{"compound": "Al₂Be₃CdCu₂Hg₂Te₁₀", "space_group": "C2", "method": "r²SCAN+rVV10", "ρ_calc [g cm⁻³]": 6.02, "E_hull (compound itself excluded from the hull) [meV/atom]": 13, "cohesive energy (E_coh) [eV atom⁻¹]": 3.12}
{"compound": "As₅Co₂Ge", "space_group": "C2/m", "method": "r2SCAN meta-GGA", "ρ_calc [g cm⁻³]": 6.77, "E_hull (compound itself excluded from the hull) [meV/atom]": 62, "cohesive energy (E_coh) [eV atom⁻¹]": 3.63, "N(EF) [per eV per atom]": 0.21}
{"compound": "P₄Si₂Ta", "space_group": "P6₃/mmc", "method": "r2SCAN meta-GGA", "ρ_calc [g cm⁻³]": 4.31, "cohesive energy (E_coh) [eV atom⁻¹]": 4.77, "N(EF) [per eV per atom]": 0.339}
{"compound": "Ni₁₈Sb₁₇Si", "space_group": "Cm", "method": "r2SCAN meta-GGA", "ρ_calc [g cm⁻³]": 8.56, "E_hull (compound itself excluded from the hull) [meV/atom]": 39, "cohesive energy (E_coh) [eV atom⁻¹]": 3.89, "N(EF) [per eV per atom]": 0.48}
{"compound": "Hf2ReIr", "space_group": "Fm-3m", "method": "r2SCAN meta-GGA", "ρ_calc [g cm⁻³]": 17.67, "E_hull (compound itself excluded from the hull) [meV/atom]": -73, "cohesive energy (E_coh) [eV atom⁻¹]": 7.65, "N(EF) [per eV per atom]": 0.14}
{"compound": "CsGe₂PdRb", "space_group": "C2", "method": "r²SCAN+rVV10", "ρ_calc [g cm⁻³]": 4.97, "E_hull (compound itself excluded from the hull) [meV/atom]": 133, "cohesive energy (E_coh) [eV atom⁻¹]": 3.05, "N(EF) [per eV per atom]": 0.38}
{"compound": "Co₃H₄O₈P₂", "space_group": "R3̄m", "method": "r²SCAN+U+rVV10", "ρ_calc [g cm⁻³]": 3.39, "E_hull (compound itself excluded from the hull) [meV/atom]": 122}
{"compound": "Cd4Te3S", "space_group": "I-42m", "method": "r2SCAN meta-GGA", "ρ_calc [g cm⁻³]": 5.52, "E_hull (compound itself excluded from the hull) [meV/atom]": 18, "cohesive energy (E_coh) [eV atom⁻¹]": 2.37}
{"compound": "Hf₃Mo₂Si₃", "space_group": "P6₃/mcm", "method": "r2SCAN meta-GGA", "ρ_calc [g cm⁻³]": 10.21, "E_hull (compound itself excluded from the hull) [meV/atom]": 64, "cohesive energy (E_coh) [eV atom⁻¹]": 6.26, "N(EF) [per eV per atom]": 0.33}
{"compound": "BaCaO₂", "space_group": "R3̄m", "method": "r2SCAN meta-GGA", "ρ_calc [g cm⁻³]": 5.03, "E_hull (compound itself excluded from the hull) [meV/atom]": 100, "cohesive energy (E_coh) [eV atom⁻¹]": 5.34}
{"compound": "Ba₃O₈Sr", "space_group": "Cmmm", "method": "r²SCAN+rVV10", "ρ_calc [g cm⁻³]": 5.53, "E_hull (compound itself excluded from the hull) [meV/atom]": 13, "cohesive energy (E_coh) [eV atom⁻¹]": 4.77}
{"compound": "Sc37Si30S7", "space_group": "Cmmm", "method": "r2SCAN meta-GGA", "ρ_calc [g cm⁻³]": 3.39, "E_hull (compound itself excluded from the hull) [meV/atom]": 2, "cohesive energy (E_coh) [eV atom⁻¹]": 5.29, "N(EF) [per eV per atom]": 0.44}
{"compound": "Ni₂Y", "space_group": "P6/mmm", "method": "DFT-LDA", "ρ_calc [g cm⁻³]": 7.13, "E_hull (compound itself excluded from the hull) [meV/atom]": 84, "N(EF) [per eV per atom]": 1.25}
{"compound": "BaLa2NiS2", "space_group": "P-3m1", "method": "r2SCAN meta-GGA", "ρ_calc [g cm⁻³]": 5.33, "E_hull (compound itself excluded from the hull) [meV/atom]": 127, "cohesive energy (E_coh) [eV atom⁻¹]": 4.99}
{"compound": "CoGaPtSc", "space_group": "F4̄3m", "method": "r2SCAN meta-GGA", "ρ_calc [g cm⁻³]": 10.25, "E_hull (compound itself excluded from the hull) [meV/atom]": 89, "cohesive energy (E_coh) [eV atom⁻¹]": 5.09, "N(EF) [per eV per atom]": 0.26}
{"compound": "holmium(III) telluride (Ho₂Te₃)", "space_group": "C2/m", "method": "r²SCAN+D4", "ρ_calc [g cm⁻³]": 6.90, "E_hull (compound itself excluded from the hull) [meV/atom]": 55}
{"compound": "B₈Hf₅Tl₂", "space_group": "P3̄m1", "method": "r2SCAN meta-GGA", "ρ_calc [g cm⁻³]": 12.12, "E_hull (compound itself excluded from the hull) [meV/atom]": 53, "cohesive energy (E_coh) [eV atom⁻¹]": 6.51, "N(EF) [per eV per atom]": 0.32}
{"compound": "KTmZrSe4", "space_group": "Pnma", "method": "r²SCAN+rVV10", "ρ_calc [g cm⁻³]": 5.52, "E_hull (compound itself excluded from the hull) [meV/atom]": 23}
{"compound": "Cu₄Hf₃O₈", "space_group": "R3̄m", "method": "r2SCAN meta-GGA", "ρ_calc [g cm⁻³]": 7.30, "cohesive energy (E_coh) [eV atom⁻¹]": 6.12}
{"compound": "orthorhombic lanthanum gallate", "space_group": "Pnma", "experiment": "density = 7.208 g/cm³ (perovskite, from unit-cell volume)", "method": "r2SCAN meta-GGA", "ρ_calc [g cm⁻³]": 7.19, "cohesive energy (E_coh) [eV atom⁻¹]": 6.00}
{"compound": "CsHf₂N₆YZr₂", "space_group": "P3̄m1", "method": "DFT (PBEsol)", "ρ_calc [g cm⁻³]": 8.55, "E_hull (compound itself excluded from the hull) [meV/atom]": 45, "N(EF) [per eV per atom]": 0.20}
{"compound": "Ba₂Cu₃O₆Y", "space_group": "P4/mmm", "experiment": "Ba2Cu3O6Y (tetragonal oxygen-defect perovskite, P4/mmm): density = 6.19 g/cm³ (single crystal, X-ray density from cell, single-crystal X-ray diffraction)", "method": "r2SCAN meta-GGA", "ρ_calc [g cm⁻³]": 6.14, "E_hull (compound itself excluded from the hull) [meV/atom]": 88, "cohesive energy (E_coh) [eV atom⁻¹]": 5.12, "N(EF) [per eV per atom]": 0.29}
{"compound": "Bi₂OS₂", "space_group": "P4/nmm", "method": "r²SCAN+rVV10", "ρ_calc [g cm⁻³]": 7.63, "E_hull (compound itself excluded from the hull) [meV/atom]": -5, "cohesive energy (E_coh) [eV atom⁻¹]": 3.61}
{"compound": "Cu₃ISe₄₈Ti₂₄Zn", "space_group": "Pm", "method": "r²SCAN+rVV10", "ρ_calc [g cm⁻³]": 4.77, "E_hull (compound itself excluded from the hull) [meV/atom]": 27, "cohesive energy (E_coh) [eV atom⁻¹]": 4.63, "N(EF) [per eV per atom]": 0.36}
{"compound": "B₆Ir₃Nb₄", "space_group": "P6̄m2", "system": "no spin", "method": "r2SCAN meta-GGA", "ρ_calc [g cm⁻³]": 11.52, "cohesive energy (E_coh) [eV atom⁻¹]": 6.97, "N(EF) [per eV per atom]": 0.556}
{"compound": "GeNi₃O₁₆V₄", "space_group": "P1̄", "method": "r²SCAN+U", "ρ_calc [g cm⁻³]": 4.34, "E_hull (compound itself excluded from the hull) [meV/atom]": 66}
{"compound": "Li8Sr2Al2Sb2Se5", "space_group": "R-3m", "method": "r2SCAN meta-GGA", "ρ_calc [g cm⁻³]": 3.57, "E_hull (compound itself excluded from the hull) [meV/atom]": 24, "cohesive energy (E_coh) [eV atom⁻¹]": 3.46}
{"compound": "Ti4C3N", "space_group": "R-3m", "method": "DFT-LDA", "ρ_calc [g cm⁻³]": 5.26, "E_hull (compound itself excluded from the hull) [meV/atom]": 8, "N(EF) [per eV per atom]": 0.19}
{"compound": "Cu₈FeNi₇V₈", "space_group": "Pm", "method": "r2SCAN meta-GGA", "ρ_calc [g cm⁻³]": 8.24, "E_hull (compound itself excluded from the hull) [meV/atom]": 62, "cohesive energy (E_coh) [eV atom⁻¹]": 4.47, "N(EF) [per eV per atom]": 0.69}
{"compound": "BiNb₂S₄Sn", "space_group": "P2₁/c", "method": "r²SCAN+rVV10", "ρ_calc [g cm⁻³]": 6.21, "E_hull (compound itself excluded from the hull) [meV/atom]": 79, "cohesive energy (E_coh) [eV atom⁻¹]": 4.90, "N(EF) [per eV per atom]": 0.47}
{"compound": "LaBiO2Se", "space_group": "Amm2", "method": "r2SCAN meta-GGA", "ρ_calc [g cm⁻³]": 7.57, "cohesive energy (E_coh) [eV atom⁻¹]": 5.08}
{"compound": "GaN₂Nd", "space_group": "I4̄2d", "method": "r2SCAN meta-GGA", "ρ_calc [g cm⁻³]": 7.12, "E_hull (compound itself excluded from the hull) [meV/atom]": 194}